Simulation summary

Compound & Space group & Method & Remark & m$_{h}$* (harmonic average over directions) [m₀] \\
\hline
MgTlInZnF$_{6}$ & No. 216 & r²SCAN & doubtful & 1.248 \\